{"formula": "gaseous Si(iPr)F3", "case": "name: trifluoro(isopropyl)silane", "xc": "r2SCAN-D4//ωB97X-D3(BJ)", "remark": "not checked against measurements; the ion is at best metastable", "vertical detachment energy (VDE) of the anion [eV]": 1.68}